DFT results

PBEsol predicts that Ti$_2$Si in I4/mcm, no. 140 has a resistivity from phonons at 300 K (in the basal plane) of 33.67 μΩ cm, a resistivity from phonons at 300 K (along c) of 18.09 μΩ cm, an electron-phonon coupling constant λ of 0.227 and an electrons' mean free path at 300 K of 8.170 nm.